Computed values

## HfZrSe$_{4}$ in No. 26
r2SCAN+rVV10 results
formation energy from the elements: -1.55 eV per atom